First-principles data

Within r²SCAN ΔSCF on r²SCAN+rVV10 geometries, a surface Cu atom (bonded to O, and to F of the adsorbate; 1.1 Å below the adsorbate-free surface's top heavy atom; one of 4 alike) beside reacted NF3 (split into NO (with O from the slab, with no bond to the surface) and 3 × F (on Cu)) on pristine Cu2O (111) facet (coverage = 0.81/nm2) (remark: its lab check passed, but had no case like this; another termination may be more stable; the surface is metastable, as it has a lower form; includes a rearrangement of the slab; other products may be lower; less sure for a transition metal in a compound) is found to have an initial-state part of the Cu 2p3/2 shift (relative to the substrate's own line) of -0.19 eV.